Computed values

Task: estimate the MACE-MPA-0 (machine-learned potential) result for Ru2Cu3Al5 (C2/m) (remark: without LO-TO splitting).
Answer: highest zone-center phonon frequency 358 cm⁻¹

Q: What does PET-OMat-S (machine-learned potential) give for PtSrAs (P63/mmc, No. 194)?
A: The formation energy is -1.00 eV per atom.